DFT results

Ge2N2O (Imm2), +1% (100) biaxial strain by DFT (PBEsol) => theoretical Eg 2.59 eV
PtAlIn (P4/nmm), +2.25% axial strain along [100] at fixed cross-section by hybrid DFT (HSE06) => theoretical Eg 0.00 eV
Ti4NbW3Cu4 (P-1), at a pressure of 5 GPa by HSE12s => theoretical Eg 0.00 eV
Ca3In2O5Se (P4/mmm) by hybrid DFT (HSE06) => theoretical Eg 1.99 eV